Calculated properties

- Dy2Ni2PbSb (space group P-4m2), (101) surface, no spin: DFT (r2SCAN) surface energy 1.38 J/m2
- rhombohedral Cr$_{2}$SnO$_{4}$ (space group R-3m): r²SCAN+U shear modulus 24 GPa, Young's modulus 57 GPa